Calculated properties

Crystal	System	Functional	Remark	Result
O vacancy with one H inside, in amorphous GaZnO (cation ratio Ga:Zn = 2:1)	-	DFT-HSE06	a learned potential made the glass; not checked against measurements	SD over sites of the lowest one-hop barrier from H on a metal to a hydroxyl, charge state +1 0.32 eV; σ of the lowest single-hop E_m over sites (H transfer from metal to metal, charge +1) 0.65 eV
surface-hydroxylated (0001) α-Al2O3 (areal density of bridging OH = 15.3 nm⁻²)	surface O atom (bonded to H, and to Sn of the adsorbate; 3.2 Å above the adsorbate-free surface's top heavy atom) beside reacted SnF4 (split into F3HOSn (with OH from the slab, on O) and F (on Al)), at a coverage of 0.73/nm²	r2SCAN+rVV10	other products may be lower	O–H bond length 0.96 Å; bond length between surface O and adsorbate Sn 1.94 Å
B substituting for one Mo atom at a depth of 1.2 Å in Si-terminated hexagonal MoSi2(10-11)	relaxed B position: off-site	r2SCAN+rVV10 on rescaled rev-vdW-DF2 geometries	the same calculation in rev-vdW-DF2 missed its lab check on pure metals; a host atom moved far off its site; metastable, as the impurity lies lower away from the site; reference state: metastable, as the impurity lies lower away from the site	solute segregation energy (zero at the corresponding site 4.6 Å deep, negative where this site is more stable) -2.03 eV
Ti(CH3)Cl2* + AlH3Cl* → TiH(CH3)Cl2* + AlH2Cl* on Al3Ti(110) (Al termination)	-	optB88-vdW//rev-vdW-DF2	this method puts whole depositions too far uphill	Δ_rE for separately adsorbed species -0.53 eV
SiH3N(CH3)2* → SiH2N(CH3)2* + H* on Si-terminated TiSi(210) (b < c < a)	-	r2SCAN+rVV10//rev-vdW-DF2	the same calculation in rev-vdW-DF2 missed its lab check	forward barrier E_a,fwd, referenced to the adsorbed reactant 0.11 eV; apparent activation energy relative to the gas-phase reactant -1.61 eV
bare Ru(0001) surface versus a methylated amorphous SiO2 surface used to model SiOCH, with 2.8 Si-CH3 and 1.4 OH per nm²	initial uptake of bis(acetylacetonato)dicarbonylruthenium with no inhibitor, P_prec = 10 Pa	transition-state theory on optB88-vdW//r2SCAN+rVV10 (no better than guessing on published processes)	r2SCAN+rVV10 missed its lab check on sticking probabilities; first steps on ideal surfaces, not a film's selectivity; one patch of a glass that a learned potential made; the slab may have a lower form; this approach missed its lab check on selectivity; uptake on Ru(0001) may be too high	log10 of the relative uptake rate on Ru(0001) versus SiOCH at 250 °C 7.9; log10 of the relative uptake rate on Ru(0001) versus SiOCH at 350 °C 7.4
loss of one H atom from adsorbed CH2CHCC to the surface, forming CHCHCC* and H*, on Al-terminated Al3Ta(110)	-	harmonic transition-state theory on RPBE//rev-vdW-DF2	-	lg(k_fwd/s⁻¹) at 200 °C 2.2; lg(k_fwd/s⁻¹) at 300 °C 4.2; lg(k_fwd/s⁻¹) at 400 °C 5.6; log10(k_rev/s⁻¹) at 300 °C, per site at unit coverages 7.5
solid Sc(C5Me5)2(allyl)	molecular crystal, I-4 symmetry, primitive-cell Z = 4, hypothetical structure with the Lu analogue as template	rev-vdW-DF2	-	average length of the Sc–C bonds 2.518 Å; shortest intermolecular d(C···H) 2.54 Å; closest approach of carbon atoms in different molecules 3.33 Å; closest approach of hydrogen atoms in different molecules 2.28 Å
beta-trisilicon tetranitride	Si-site Bi (Bi_Si), overall spin moment 1 μB when the defect charge is -2, 0 μB when it is -3	DFT-HSE06	it has rearranged away from the named sites; such values missed their lab check	structural relaxation energy of the q = -2 state from the atomic positions of the q = -3 state 1.39 eV; structural relaxation energy of the q = -3 state from the atomic positions of the q = -2 state 0.97 eV
the reaction Ti(NH)I2* + H* → Ti(NH)I* + HI* on N/Ti-terminated TiN(100)	-	RPBE//rev-vdW-DF2	this method puts whole depositions too far uphill	Δ_rE for separately adsorbed species 1.97 eV
a parallel bilayer of MoSi2N4 in AbBcBbA BcCaCcB stacking	sites lettered from the bottom, anions in capitals, doped by two symmetric gates, carriers at 300 K, atoms held fixed	DFT (LDA)	not checked against measurements	proportion of carriers residing in layer 1 from the bottom for a total sheet electron density of 0.3×10¹³ cm⁻² 0.05; proportion of carriers residing in layer 2 from the bottom for a total sheet electron density of 0.3×10¹³ cm⁻² 0.95; proportion of carriers residing in layer 1 from the bottom for a total sheet electron density of 1×10¹³ cm⁻² 0.25; proportion of carriers residing in layer 2 from the bottom for a total sheet electron density of 1×10¹³ cm⁻² 0.75; proportion of carriers residing in layer 1 from the bottom for a total sheet electron density of 3×10¹³ cm⁻² 0.40; proportion of carriers residing in layer 2 from the bottom for a total sheet electron density of 3×10¹³ cm⁻² 0.60
Σ5(210)[001] symmetric tilt GB in fcc Ir	-	r2SCAN + Landauer transport	this method missed its lab check; may not be converged	specific resistance 0.458 fΩ m²; electron reflection coefficient R (mean) 48.4 %; Landauer conductance divided by cross-sectional area 1.058 ×10¹⁵ S/m²
a-Al2O3/a-InGaZn4O7 interface with a nearby oxygen vacancy	3.0 Å from interface 1 in a-Al2O3, coordinated by 3 Al, E_F at the a-InGaZn4O7 VBM, chemical potential referenced to O2 molecules	DFT-r2SCAN	one site in one model; includes a wider rearrangement of the stack; not converged with the cell's size; not checked against measurements	formation energy, charge state +1 5.21 eV
polar orthorhombic (Pca21) ZrO2 with Ga on 6.25% of the cation sites and F on 3.12% of the anion sites	stress-free, one quasi-random Zr30Ga2O62F2 cell, uniform polarization reversal with the polar and spacer layers swapping roles	r2SCAN+rVV10	-	average anion displacement during polarization switching, measured against the cations 0.503 Å; path-averaged Z* per anion -1.91 e
bare Mo(110) slab	reaction C2H3O* + H2O → C2H4O + OH* at a full inhibitor layer of acetic acid (bound by AcOH → C2H3O* + O* + ½ H2; 3.9 per nm²), 1.54 nm² periodic slab, gas held at 10 Pa	transition-state theory on optB88-vdW//r2SCAN+rVV10	r2SCAN+rVV10 missed its lab check on layers' densities and losses; the loss may only thin the layer	log10 of the net rate per site in s⁻¹ at 150 °C, for this reaction in the absence of competing ones -4.6; log10 of the net rate per site in s⁻¹ at 250 °C, for this reaction in the absence of competing ones -3.8; log10 of the net rate per site in s⁻¹ at 350 °C, for this reaction in the absence of competing ones -3.3; log10 of the net rate per site in s⁻¹ at 450 °C, for this reaction in the absence of competing ones -2.8
atomic F adsorbed on bare hexagonal La2O3(0001)	surface coverage 0.83 /nm²	r2SCAN+rVV10	not checked against measurements	adsorption energy (negative if bound) -2.99 eV; energy of adsorption from half an isolated F2 molecule -2.13 eV
the reaction Al(Me-amd)* → Al* + Me-amd* on Al/Sc-terminated Al3Sc(111)	Me-amd: N,N'-dimethylacetamidinate	optB88-vdW//rev-vdW-DF2	this method puts whole depositions too far uphill	Δ_rE for separately adsorbed species -0.12 eV
initially bare Ru(0001), after adsorbing 1.3 Cl per nm²	reaction HCl(g) → Cl(surface) + 1/2 H2(g), 0.76 nm² cell	rev-vdW-DF2//r2SCAN+rVV10	r2SCAN+rVV10 missed its lab check	mean reaction energy between zero coverage and this coverage -1.69 eV
amorphous In-Ga-Zn-O (In:Ga:Zn = 4:2:3)	O atom (neighbours Ga at 1.92 Å (which has 4 O), Zn at 1.94 Å (4 O), Ga at 1.98 Å (5 O), In at 2.63 Å (5 O); 3.35 Å from the defect) at an O vacancy (charge 0; the missing O was bonded to 2 In and 1 Ga; nearest metals Ga at 1.4 Å, In at 1.8 Å, In at 2.3 Å, Zn at 2.7 Å and Zn at 3.4 Å)	HSE06 on r2SCAN geometries	such values missed their lab check; a learned potential made the glass; the sign means little, as η is near 1	¹⁷O NMR quadrupolar coupling parameter C_Q -2.88 MHz; EFG asymmetry parameter η 0.95
Lu-doped polar orthorhombic HfO2 (Pca2₁) with Lu on 6.25% of cation sites and charge-compensating vacancies on 1.56% of O sites	0 GPa, Hf30Lu2O63 quasirandom supercell, single configuration, single domain, 1-axis on the long axis, 3-axis on the polarization vector as defined from cubic fluorite	DFT-PBEsol	not checked against measurements	stiffness matrix element C11 375 GPa; stiffness matrix element C22 383 GPa; stiffness matrix element C33 381 GPa; stiffness matrix element C23 129 GPa; stiffness matrix element C13 119 GPa; stiffness matrix element C12 150 GPa
interstitial hydrogen in amorphous indium gallium zinc oxide (In:Ga:Zn = 2:1:1)	site-averaged, Fermi level at the conduction band minimum (n-type limit), ½H2 reference	DFT-HSE06	a learned potential made the glass; not checked against measurements	formation energy of the defect in the +1 charge state -0.81 eV; E_f (q = -1, hydride only at q = -1) 1.26 eV
gaseous GaMe(OSiMe3)⁺	singlet, cation of: methyl(trimethylsiloxo)gallium	ωB97X-D3(BJ)	-	Ga partial atomic charge (Hirshfeld) 0.91 e; q_Hirshfeld(CH₃) 0.11 e; Hirshfeld charge on the trimethylsiloxo ligand -0.02 e
the gas-phase dissociative ionization e⁻ + TaF5(PMe3) → TaF4(PMe3) + F⁺ + 2 e⁻	-	PBE0-D3(BJ)//ωB97X-D3(BJ)	not checked against measurements	E_th (thermochemical, 0 K) 23.52 eV
gaseous GeFBr⁺	doublet, cation of: bromofluorogermylene	ωB97X-D3(BJ)	-	zero-point energy 0.078 eV